## trigonal Au2BiGaO4 (P-3m1)
DFT (LDA) results
electron band mass: 0.45 m_e

## tetragonal CdGaInSe4 (I-4), under biaxial strain of -3% in the (110) plane
DFT-PBE results
electron band mass: 0.12 m_e

## tetragonal AlGa2N4Sc (P-42m), under biaxial strain of -1% in the (001) plane
DFT-PBEsol results
electron band mass: 0.27 m_e

## PtSn2S6 (P-3m1)
DFT-PBEsol results
electron band mass: 0.39 m_e

## trigonal Al5N6Y (P3m1), under biaxial strain of +3% in the (11-20) plane
DFT (LDA) results
remark: doubtful
electron band mass: 1.11 m_e

## monoclinic CdS2Zn (Cm), ε = +1% along [001], all other strain components zero
DFT-PBEsol results
electron band mass: 0.14 m_e

## HfSnO4 (P-4m2), at 3 GPa
DFT (LDA) results
electron band mass: 0.31 m_e

## orthorhombic hafnium germanate (Pmn21)
vdW-DF2 results
electron band mass: 0.65 m_e

## rhombohedral As2BaNi2O8 (R-3)
DFT-PBEsol results
remark: doubtful
electron band mass: 4.30 m_e

## monoclinic O9Pb3SnZr2 (Pm)
DFT-PBEsol results
electron band mass: 0.47 m_e

## trigonal BN3Sc2 (P-3m1)
DFT-r2SCAN results
electron band mass: 0.35 m_e

## matlockite-type BrFPb
SCAN results
electron band mass: 0.46 m_e

## trigonal Al2GaN3 (P3m1), under biaxial strain of +1% in the (0001) plane
DFT-PBE results
electron band mass: 0.27 m_e

## InB3N4 (P-43m)
GFN1-xTB (tight binding) results
electron band mass: 0.65 m_e

## orthorhombic BeBrCl (Ima2), -1% [001] uniaxial strain
DFT (LDA) results
electron band mass: 0.33 m_e

## TiSnS4 (P3m1), -2.25% uniaxial strain along [11-20], other dimensions held
PBE+D3(BJ) results
remark: doubtful: the gap is so narrow that the bands may be inverted
electron band mass: 0.66 m_e

## Ge4SSe3 (Pm), at 2 GPa
DFT (LDA) results
electron band mass: 0.19 m_e

## trigonal Ba3SeTe2 (P3m1), P3m1 ordered phase, 31% dissimilar pairs
DFT-PBEsol results
electron band mass: 0.52 m_e

## tetragonal N4PbSi2 (I-42d)
RPBE results
electron band mass: 0.25 m_e

## orthorhombic AlCaGaTe4 (I222)
DFT (LDA) results
electron band mass: 0.20 m_e

## Rb2N2O3S3 (Pm)
DFT-PBEsol results
remark: doubtful
electron band mass: 1.23 m_e

## monoclinic CaO4Zn3 (Pm)
DFT-PBE results
electron band mass: 0.22 m_e

## cubic dipotassium hexabromoplatinate (Fm-3m), under 2 GPa pressure
DFT (LDA) results
electron band mass: 0.30 m_e

## Sc2InAlO6 (Cm), on the lattice of Sc2GaAlO6
DFT-PBEsol results
electron band mass: 0.42 m_e

## Se5Te (C2)
PBE+D3(BJ) results
electron band mass: 0.08 m_e

## tetragonal HgNa2O2 (I4/mmm), under biaxial strain of +0.8% in the (001) plane
DFT-PBE results
electron band mass: 0.55 m_e

## orthorhombic AlAsGa2P2 (Imm2)
DFT-PBE results
electron band mass: 0.11 m_e

## CuNbO3 (R3c)
DFT-r2SCAN results
electron band mass: 0.73 m_e

## InGaSe2 (P-6m2), -0.8% biaxial strain in the (0001) plane
PBEsol+D3(BJ) results
electron band mass: 0.10 m_e

## trigonal magnesium germanium nitride (P3m1)
mBJ results
electron band mass: 0.23 m_e

## tetragonal HfO8TiZr2 (I-42m), -1.5% [100] uniaxial strain
DFT-PBEsol results
electron band mass: 2.98 m_e

## orthorhombic MgO3Zn2 (Cmc21), -3% [010] uniaxial strain
PBEsol+D3(BJ) results
electron band mass: 0.23 m_e